Q: What does r2SCAN+rVV10 give for GeICl (Pnma) (remark: without LO-TO splitting)?
A: The highest-frequency Γ mode without LO–TO splitting is 298 cm^-1.

Q: What does DFT-PBE give for AcCuTl (P-6m2)?
A: The volumetric mass density is 9.88 g/cm³, the energy above the convex hull of competing phases is 75 meV per atom, the E_coh is 3.29 eV/atom and the D(EF) is 0.79 per eV per atom.